Calculated properties

Q: What does HSE06 give for SrCaMg<sub>2</sub>Ag<sub>4</sub> (Pmm2, no. 25)?
A: The computed band gap is 0.00 eV.

Task: estimate the SOGGA11 result for WAlO<sub>4</sub> (P-3m1, no. 164).
Answer: computed band gap 4.26 eV

Q: What does HISS give for YbNi2As2 (Fmmm)?
A: The computed band gap is 0.00 eV.

Task: estimate the M06-HF result for Pb<sub>3</sub>O<sub>4</sub> (P2<sub>1</sub>/c, no. 14).
Answer: computed band gap 8.94 eV
In experiments on Pb3O4 (red lead, P42/mbc), the band gap is 2.14 eV.